In8TeS2Se5 [P3m1], neutral In vacancy (site 7 of 8), 48-atom cell, from the pure elements by mBEEF (remark: doubtful: it includes the strain energy of another functional's geometry) -> E_f 2.90 eV